When C10H14O4Pt in P-1 is calculated with HSE06 (remark: doubtful), the harmonic mean of the directional hole effective masses is 1.935 m₀.

When PbZn₇O₈ in P3m1 (+4.5% equibiaxial strain in (0001)) is calculated with PBEsol, the harmonic mean of the directional hole effective masses is 1.321 m₀, the E(ε) − E(0) is 27.29 meV per atom and the half-trace of the in-plane stress tensor (compression negative) is 7.506 GPa.

When BaGe₃O₄ in P6̄2c is calculated with PBEsol, the harmonic mean of the directional hole effective masses is 0.788 m₀.

We ran PBEsol on orthorhombic tridymite (SiO2) in C2221 (+1.8% shear strain between [001] and [100]) (remark: doubtful) and found that its harmonic mean of the directional hole effective masses is 2.400 m₀.

We ran r²SCAN+D3(BJ) on Hf₄SnS₉Se in P3m1 and found that its harmonic mean of the directional hole effective masses is 0.332 m₀.

We ran optB88-vdW on CH₄P₂O in P4̄2₁m (at 3 gigapascals) and found that its harmonic mean of the directional hole effective masses is 1.067 m₀.

When InTlF₆ in R3̄ (in the unit cell of InRhF₆) is calculated with PBEsol (remark: doubtful), the harmonic mean of the directional hole effective masses is 1.851 m₀.

When Cd4ZnSTe4 in R3m is calculated with PBEsol, the harmonic mean of the directional hole effective masses is 0.141 m₀, the Hill shear modulus is 15.91 GPa, the Hill-averaged Young's modulus is 42.71 GPa, the C11 is 69.67 GPa and the C12 is 33.34 GPa.

We ran optB88-vdW on C18H14O2S2 in P-1 and found that its harmonic mean of the directional hole effective masses is 1.257 m₀.

We ran LAK on NbVO₅ in Cc and found that its harmonic mean of the directional hole effective masses is 2.635 m₀.

We ran r2SCAN on Ga₂Si₂O₇ in C2/m (uniaxial [001] strain of -3.6%, laterally clamped) and found that its harmonic mean of the directional hole effective masses is 1.520 m₀, its E(ε) − E(0) is 15.54 meV per atom and its axial stress under uniaxial loading (tensile positive) is -12.98 GPa.

We ran r²SCAN+D3(BJ)-ATM on C5H5BO4 in P21/c (+2.4% biaxial strain in the (001) plane, other dimensions held) and found that its harmonic mean of the directional hole effective masses is 2.678 m₀, its E(ε) − E(0) is 1.003 meV per atom and its half-trace of the in-plane stress tensor (compression negative) is 0.650 GPa.

When Hf₃ZrO₈ in P4̄m2 (-2% equibiaxial strain in (001)) is calculated with GLLB-SC (remark: doubtful), the harmonic mean of the directional hole effective masses is 1.466 m₀.

When C₆H₁₀S₂ in P2₁/c (+1.5% equibiaxial strain in (001)) is calculated with rVV10, the harmonic mean of the directional hole effective masses is 1.490 m₀, the E(ε) − E(0) is 0.224 meV per atom and the half-trace of the in-plane stress tensor (compression negative) is 0.248 GPa.

When an atomically thin sheet of WMoS₃Te (under an in-plane biaxial strain of +0.8%) is calculated with r2SCAN, the harmonic mean of the directional hole effective masses is 2.381 m₀, the E(ε) − E(0) is 1.767 meV per atom and the mean in-plane stress (σxx + σyy)/2 (negative in compression) is 1.237 N/m.

When C2N4O4S3 in C2/c (at 4.5 GPa) is calculated with r²SCAN+rVV10, the harmonic mean of the directional hole effective masses is 1.935 m₀.

We ran r2SCAN on In₂S₃ in R3̄c (+3.6% shear, axes [112̄0] and [11̄00]) and found that its harmonic mean of the directional hole effective masses is 0.680 m₀, its E(ε) − E(0) is 2.595 meV per atom and its τ is 1.026 GPa.

When Li2Pb2Se3 in C2/m is calculated with PBEsol, the harmonic mean of the directional hole effective masses is 0.537 m₀, the Hill shear modulus is 15.14 GPa, the Hill-averaged Young's modulus is 37.23 GPa, the Hill-averaged Poisson ratio is 0.229 and the longitudinal wave velocity of the polycrystalline aggregate is 2.599 km/s.

We ran GFN1-xTB (tight binding) on SiGeC₂ in P3m1 (at 8 gigapascals) and found that its harmonic mean of the directional hole effective masses is 0.814 m₀.

We ran rSCAN on HfSn4S4Se6 in P3m1 and found that its harmonic mean of the directional hole effective masses is 0.585 m₀.

We ran PBEsol on ScSbGa₂O₆ in R3 (remark: doubtful) and found that its harmonic mean of the directional hole effective masses is 5.232 m₀.

When unstrained SnSe (orthorhombic, distorted NaCl, Pnma) is measured, the hole mass is 0.15 m_e. We ran r²SCAN+rVV10 on α-SnSe in Pnma (+6.75% shear strain between [100] and [001]) and found that its harmonic mean of the directional hole effective masses is 0.307 m₀, its E(ε) − E(0) is 7.456 meV per atom and its τ is 1.271 GPa.

When α-NiMoO4 in C2/m is calculated with PBEsol (remark: doubtful), the harmonic mean of the directional hole effective masses is 3.465 m₀.

We ran r2SCAN on C₁₄H₁₄Cl₂N₂OZn in P1̄ (at 1 gigapascals) (remark: doubtful) and found that its harmonic mean of the directional hole effective masses is 1.801 m₀.

We ran r²SCAN+rVV10 on VSeSN₃Cl₂ in P1̄ and found that its harmonic mean of the directional hole effective masses is 2.649 m₀.

We ran TASK on MgCd3Se4 in R3m and found that its harmonic mean of the directional hole effective masses is 0.431 m₀.

We ran r2SCAN on Pb₅Se₄Te in P3m1 and found that its harmonic mean of the directional hole effective masses is 0.305 m₀.

We ran LDA on CsPbCO3H in P-6m2 (at 3 GPa) and found that its harmonic mean of the directional hole effective masses is 0.073 m₀.

We ran BEEF-vdW on Fr₂NiF₆ in Fm3̄m (+1.5% (001) biaxial strain, out-of-plane dimension fixed) and found that its harmonic mean of the directional hole effective masses is 4.355 m₀.

We ran SOGGA on KAlTe₂ in P4₂/m (-1.5% equibiaxial strain in (001)) and found that its harmonic mean of the directional hole effective masses is 0.815 m₀, its E(ε) − E(0) is 0.971 meV per atom and its half-trace of the in-plane stress tensor (compression negative) is -0.221 GPa.

When BaNiF₆ in R3̄m (+1.5% equibiaxial strain in (0001)) is calculated with PBEsol (remark: doubtful), the harmonic mean of the directional hole effective masses is 5.366 m₀.

When C10H24Cu2N4O8 in P-1 (at 4 GPa) is calculated with r²SCAN+D3(BJ) (remark: not the ground state; doubtful: two programs disagree under rVV10), the harmonic mean of the directional hole effective masses is 2.503 m₀ and the largest single-site spin moment (m_max) is 0.642 Bohr magnetons.